PET-OMat-S (machine-learned potential) predicts that In4Co [Im-3m] has a polycrystalline shear modulus in the Voigt-Reuss-Hill approximation of 25.36 GPa, an E_Hill of 66.75 GPa, a second-order elastic constant C11 of 109.8 GPa, a second-order elastic constant C12 of 35.82 GPa, a second-order elastic constant C44 of 19.61 GPa and a Poisson's ratio (Voigt–Reuss–Hill average) of 0.316.
PBEsol predicts that In5Al3Pd2Ce [Cm] (-1.5% biaxial strain parallel to (100)) has a near-Fermi-level density of states (DOS, window half-width ≈ 0.4 eV) of 0.874 states/eV per atom, a near-E_F spin polarization of 50.63 %, a max. atomic spin moment m_s of 0.826 Bohr magnetons, an E_strain of 3.575 meV atom⁻¹ and a half-trace of the in-plane stress tensor (compression negative) of -1.960 GPa.
PBEsol predicts that ZnHg2S2Se [C2] has an a of 6.572 Å, a unit-cell parameter b of 4.338 Å, a unit-cell parameter c of 9.387 Å, a mass density of 7.586 g cm⁻³, an average nearest-neighbor distance ⟨d_NN⟩ of 2.395 Å and a β (conventional cell) of 94.17 deg.
r2SCAN gives SrB2F8 [P-3m1] (remark: doubtful: it includes the strain energy of another functional's geometry) a formation enthalpy of -3.42 eV atom⁻¹. Experiment gives SrB2F8 (phase not stated) a formation enthalpy of -921 kcal/mol (298 K).
PBEsol predicts that ZrCaTeO6 [P312] has a compression modulus of 100 GPa.
rev-vdW-DF2 gives MoCu2Cl6 [R3] an atomic volume of 21.8 Å3/atom.
rSCAN gives Al5Rh4Ti [P4/mmm] (remark: doubtful: it includes the strain energy of another functional's geometry) a formation enthalpy of -1.01 eV atom⁻¹.
WC gives Cu5Rh [P-3m1] (remark: doubtful: it includes the strain energy of another functional's geometry) a formation enthalpy of 0.04 eV atom⁻¹.
r2SCAN gives CdBe3S3Se [Pmm2] an atomic volume of 17.5 Å3/atom.
LDA predicts that MgCd2HgS4 [I-42m] (-0.8% uniaxial strain along [100]) has a directional harmonic mean hole mass ⟨1/m_h*⟩⁻¹ of 0.339 m_e, an E_strain of 0.133 meV atom⁻¹ and a stress along the uniaxial loading direction (positive for tension) of -0.222 GPa.
PBEsol gives VPd7 [Fm-3m] an atomic volume of 14.4 Å3/atom.
BLYP predicts that IrPb2O4 [I4/mmm] (remark: doubtful: it includes the strain energy of another functional's geometry) has a formation enthalpy of -0.85 eV atom⁻¹.